First-principles data

According to r²SCAN+rVV10, an N atom (bonded to 3 C, and to Zn of the surface) of intact adsorbed (3-dimethylaminopropyl)dimethylindium on amorphous InGaZnO4 with a surface OH density of 6.9 nm⁻² (θ = 0.86 nm⁻²) (remark: one small patch, and a learned potential made the glass; the surface is metastable, as it has a lower form; partly dissociated, with a bond stretched by over 18%; a bond of the surface opens) has a shortest N–C bond length of 1.48 Å, a longest N–C bond length of 1.50 Å, a bond length between adsorbate N and surface Zn of 2.14 Å and a height h above the top non-H atom of the adsorbate-free slab of 0.8 Å.

According to ωB97X-D3(BJ), the reactant complex of the gas-phase ligand exchange Ni(CH2CHCH2)Cp + In(CH3)3 → Ni(CH3)Cp + In(CH2CHCH2)(CH3)2 (total electron spin 0) has an In-C internuclear distance for the bond formed in going from reactants to products of 3.44 Å and an In–C Mayer BO (bond made in the reaction) of 0.00.